{"formula": "Ag₂S₂Sr", "sg": "I4₁/amd", "case": "neutral vacant Ag site, 30-atom host supercell, chemical potentials taken from the elemental phases", "xc": "DFT-r2SCAN", "energy of formation [eV]": 1.30}
{"formula": "AsF₆H₂LiO", "sg": "Imma", "case": "neutral vacant F site (site 1 of 2), 44-atom host supercell, chemical potentials taken from the elemental phases", "xc": "SevenNet-0 (machine-learned potential)", "energy of formation [eV]": 3.22}